Formula & Space group & System & Method & Remark & Result \\
\hline
substitutionally Sb-doped Σ9 (221)[1-10] symmetric tilt boundary in fcc Cu & - & boundary decorated with one Sb atom per 0.39 nm², elongated along its normal at 0 K with the cross-section held fixed, bicrystal cell of 80 sites, smallest width 5.1 Å, interboundary distance 12 Å & GGA-PBEsol & not checked against measurements; usually a few % past an instability & theoretical tensile strength (peak normal stress) 14.7 GPa \\
GaSb & F-43m & under a constant hydrostatic pressure of 4 GPa, in tension along [111], other stresses relaxed, stress and strain counted from the hydrostatic state & GGA-PBEsol & not checked against measurements & ideal tensile strength (first maximum of the true stress) 13.6 GPa; engineering strain corresponding to the ideal tensile strength 20 % \\